Computed values

half-Heusler ScNiSb(110) surface, 6.4 Å film | r2SCAN meta-GGA | work function φ: 3.95 eV
PtNiGeSi(110) surface (space group P4mm), 4.8 Å film | DFT (PBE) | work function φ: 4.75 eV